* gas-phase unimolecular decomposition of the Al(SiH$_{3}$)Cl cation to Al(SiH$_{3}$) + Cl⁺: ωB97M-V//ωB97X-D3(BJ) (remark: not checked against measurements) reaction energy for dissociation at 0 K 10.01 eV
* an isolated pair of neutral Fe and Ta atoms, lowest electronic state found, classical scattering by the repulsive part of the potential, Fe striking Ta at rest, by laboratory energy: scalar-relativistic r²SCAN (remark: not checked against measurements) cross-section for nuclear stopping at an energy of 131 eV 178 eV Å², cross-section for nuclear stopping at an energy of 393 eV 361 eV Å², cross-section for nuclear stopping at an energy of 1309 eV 715 eV Å², cross-section for nuclear stopping at an energy of 3926 eV 1200 eV Å²